At the DFT-r2SCAN level, a neutral Hf vacancy in Hf5MoN6 [C2/m] shows a net magnetic moment of the vacancy supercell relative to the pristine supercell of 0.00 μB.
At the r2SCAN+U level, a neutral Ni-site vacancy in inverse spinel NiFe$_2$O$_4$ [P4$_1$22] shows a net magnetic moment of the vacancy supercell relative to the pristine supercell of -4 μB.
At the DFT-r2SCAN level, a neutral Ge-site vacancy in Cs$_2$GeCl$_6$ [Fm$\bar{3}$m] shows a net magnetic moment of the vacancy supercell relative to the pristine supercell of 0.00 μB.
At the DFT-r2SCAN level, a neutral Mg-site vacancy in BaMg$_2$Bi$_2$ [P$\bar{3}$m1] shows a net magnetic moment of the vacancy supercell relative to the pristine supercell of 0.80 μB.
According to r2SCAN+rVV10, a neutral Se-site vacancy in Cs$_4$SrSn$_3$Se$_9$ [R3] has a net magnetic moment of the vacancy supercell relative to the pristine supercell of 0.00 μB.
According to DFT-r2SCAN, a neutral Cd vacancy in CuCd2InSe4 [I-42m] has a net magnetic moment of the vacancy supercell relative to the pristine supercell of 0.00 μB.
At the r2SCAN+U level, a neutral vanadium-site vacancy in VMo$_2$O$_6$ [P4$_2$/mnm] shows a net magnetic moment of the vacancy supercell relative to the pristine supercell of -5 μB.
At the r2SCAN+U level, a neutral O-site vacancy in Sr$_3$MnTiO$_7$ [I4mm] shows a net magnetic moment of the vacancy supercell relative to the pristine supercell of 0.00 μB.